crystal & symmetry & system & theory & remark & result \\
\hline
amorphous In-Ga-Zn oxide (In:Ga:Zn = 3:2:1) & - & Zn atom (bonded to 4 O and 1 H; to 5 O without the defect; 1.88 Å from the defect) at an O vacancy with one H 3.5 Å away (charge -1; as H on metal; the missing O was bonded to 1 Ga and 3 Zn; the metals nearest to the vacant site are Zn at 1.5 Å, Ga at 1.7 Å, Zn at 2.0 Å, In at 3.3 Å and Ga at 3.5 Å) & r2SCAN & not checked against measurements; a learned potential made the glass; metals trap two of the electrons, and in HSE06 such forms are almost never as stable as charge +1; without the cell's charged background, about 0.2 eV higher per unit of positive charge; with the core hole its sign may differ & Zn 1s binding energy shift without final-state effects, relative to the Zn average in the defect-free film 0.18 eV; initial-state Zn 1s core-level binding energy shift relative to the same atom in the defect-free structure 0.67 eV \\
bare GaN(101̄0) & - & reaction NH2N(CH3)2(g) → NH2* + N(CH3)2* (dissociative adsorption; NH2 goes to the N atom and N(CH3)2 to the Ga atom) at two bonded surface atoms (bare Ga and bare N), 1.32 nm² surface cell & RPBE//r2SCAN+rVV10 & not checked against measurements & adsorption energy before reaction (negative if bound) -1.05 eV; ΔE_rxn from the separated reactants to the product -1.09 eV \\
amorphous Si3N4 with 4.3 NH2 and 4.3 NH per nm² & - & reaction N-H* + SiH3(NiPr2) → N-SiH3* + HNiPr2 (first ligand exchange), 1.16 nm² cell & r2SCAN+rVV10 & its edge-sharing tetrahedra may be unusually reactive; one patch of a glass that a learned potential made & ZPE(separated products) − ZPE(separated reactants) 0.01 eV \\
amorphous 1:1:2 indium-gallium-zinc oxide & - & 13 O atoms (those within 4 Å of the defect) at an O vacancy holding one H (charge +1; as H on metal; the missing O was bonded to 1 In, 1 Ga and 2 Zn; nearest metals Ga at 1.8 Å, Zn at 2.2 Å, In at 2.5 Å, Zn at 2.9 Å and Ga at 3.2 Å) & r2SCAN & not checked against measurements; a learned potential made the glass; without the cell's charged background, about 0.2 eV higher per unit of positive charge & initial-state ⟨EB(defect) − EB(no defect)⟩ for the O 1s level of the same atoms 0.12 eV \\
second transition-state structure of NH₂O⁻-induced Si-C bond rupture in aqueous Si(OH)₂F-CH₃ (low-k OSG cluster) & - & 3 further explicit waters, etchant at 1 mol/L, associative path; at this point: Si-O forms and H transfer & ωB97M-V/SMD//B3LYP-D4 & - & Wiberg bond index of the Si–C bond to the leaving group 0.71; intrinsic atomic orbital (IAO) charge on the Si center 1.75 e; IAO partial charge of the leaving carbon atom -0.92 e; forming-bond Si–O Wiberg index 0.31 \\
V_SiH_2 complex near the SiO₂/Si(001) interface (model 2) & - & 2.7 angstroms inside the silicon from interface 1 & HISS & one site in one model; shallow levels aren't counted & single stable charge state over the full range of EF in the Si gap 0.00 e \\
bare Ir(100) following fluorine adsorption, 3.4 × 10¹⁴ cm⁻² F added & - & 1.18 nm² surface cell & r2SCAN+rVV10 & from a provisional projection & initial-state average ICOHP of the back bonds to Ir left unbroken, for surface Ir that gains 1 added F neighbours -1.62 eV; ICOHP_avg,after of retained Ir–Ir back bonds for surface Ir coordinated by 1 added F -1.50 eV \\
cubic Y2O3 & Ia-3 & Al on Y's site next to Zr on Y's site, in its lowest form at each charge & HSE06 & its two charges lie on unlike sites or axes; not checked against measurements & charge-state transition level (0/+1) referenced to the VBM 5.05 eV; ∂(ε(+1/0) − E_VBM)/∂P 14 meV/GPa; d[EC − ε(+1/0)]/dP 15 meV/GPa \\